Calculated properties

compound, space group, method, remark, result
tetragonal Cu3AgIn5, "I-4m2, tetragonal", MS2, -, density of states within about 0.2 eV of the Fermi level 0.295 states/eV per atom
Ca2Ni4AgSn3, P-4m2, GGA-PBEsol, -, theoretical band gap 0.00 eV
ε-TeI4, -, r2SCAN+D3(BJ), -, volume 42.7 Å³ per atom
rhombohedral ordered TaSe0.75S1.25, "R3m, rhombohedral", rSCAN, doubtful: it includes the strain energy of another functional's geometry, formation energy -1.10 eV per atom